DFT results

1. YScAl4N6 [Cm]: DFT (PBE) bulk elastic modulus 184 GPa
2. Ti3F6Br2Cl4 [C2/m]: PBE+D3(BJ) (remark: doubtful: the cell and its end members may not have kept one structure) mixing energy relative to TiF2Cl2 and TiF2Br2 in the Cmmm structure 0.185 meV/atom
3. γ-TiCu(001) slab [P4/nmm], 17.8 Å film: DFT (PBEsol) density of states N(E) averaged over approximately EF ± 0.2 eV 0.985 states/eV per atom
4. ordered GaP0.8As0.2(010) slab [Cm], 7.9 Å film: DFT (PBE) E_surf 0.69 J m-2
5. CuInSnO4 [Imma]: DFT-LDA density of states N(E) averaged over approximately EF ± 0.4 eV 0.266 states/eV per atom, maximum spin magnetic moment on a single atom 0.000 μB
6. WTiGe2 [Pmm2], point defect Ga_Ge (next to 6 Ge, 2 Ti and 4 W), 12.5% Ga: optB88-vdW density of states N(E) averaged over approximately EF ± 0.4 eV 0.497 states/eV per atom
7. InAlPAs(11-20) slab [P3m1], 6.2 Å film: PET-OMat-S (machine-learned potential) E_surf 0.52 J m-2
8. TaVN2 [P3m1]: DFT-LDA V/N 11.4 Å3/atom
9. Lu2Pd2In(100) slab [P4/mbm], 11.4 Å film: PET-OMat-S (machine-learned potential) E_surf 1.17 J m-2
10. WMo3Se2Te6 [P3m1], As substituting for Se (next to 3 W), 1 in 6: rev-vdW-DF2 calculated energy of the lowest unoccupied state relative to the highest occupied state 0.000 eV
11. ordered PtSe0.25S1.75 [P3m1], two-dimensional crystal, 1 layer: DFT-LDA (remark: doubtful) ionization potential 6.24 eV
12. SnSe2, neutral point defect Va_Sn in a sheet, 36-atom cell: DFT (PBE) out-of-plane distance between the outermost atoms 3.209 angstrom, average outward relaxation of the first-neighbor shell around the defect -0.017 angstrom, maximum host-atom displacement 0.047 angstrom